Calculated properties

Calculations on TiIBr2 (space group Cmcm) with r²SCAN+U+rVV10 yield a heat of formation of -1.22 eV per atom.